Compound & Space group & Case & Method & Remark & Result \\
\hline
ordered Cd$_{0.5}$Zn$_{0.5}$S$_{0.75}$Se$_{0.25}$ & Pm & cell parameters taken from Mg$_2$Zn$_2$S$_3$Se & r²SCAN & - & mean distance to the nearest neighbour 2.355 Å; mean distance from the Cd site to its 4 nearest neighbours 2.503 Å \\
Mo3Ir & Pm-3n & +2% uniaxial strain along [111], other dimensions held & PET-OMat-S (machine-learned potential) & without LO-TO splitting & highest zone-center phonon frequency 249 cm⁻¹ \\
LiScNiSi & F-43m & - & WC & - & calculated band gap 0.74 eV \\
monoclinic Ti6TaMoGe4 & C2/m & - & PET-OMat-S (machine-learned potential) & - & volume 16.0 Å³ per atom \\
MgTe & R$\bar{3}$m & ε$_{biax}$ = +1% in the (0001) plane & r²SCAN+D3(BJ) & - & energy relative to the unstrained cell 1.698 meV/atom; mean in-plane stress, positive in tension 0.820 GPa \\
LiCdBiF$_6$ & P3 & - & GGA-PBEsol & - & bulk modulus 79 GPa \\
La$_2$ZnCu$_3$ & Pmm2 & - & r²SCAN & - & formation energy -0.24 eV per atom \\
KMg$_4$Sb$_3$ & P4/mmm & - & r²SCAN & - & mean electron effective mass 0.40 electron masses \\
Ti$_4$BN$_3$ & Pm$\bar{3}$m & cell parameters taken from Hf$_4$BN$_3$ & r²SCAN & - & density of states within about 0.2 eV of the Fermi level 0.444 states/eV per atom \\
Ga$_4$NPAs$_2$ & P$\bar{4}$m2 & - & PET-OMAD-S (machine-learned potential) & - & mean lattice thermal conductivity at 300 K 14.75 W/(m K); lattice thermal conductivity across the c axis at 300 K 15.74 W/(m K); lattice thermal conductivity along the c axis at 300 K 12.78 W/(m K); mean lattice thermal conductivity at 300 K with a single isotope of each element 14.95 W/(m K) \\
Fe6BSi2 & P-62m & - & HSE & - & net magnetic moment 1.61 μB per atom \\
MgGa2S2Te2 & C2 & - & PET-OMAD-S+D3(BJ) (machine-learned potential) & - & lowest optical phonon at the zone centre (negative if imaginary) 60.68 cm⁻¹ \\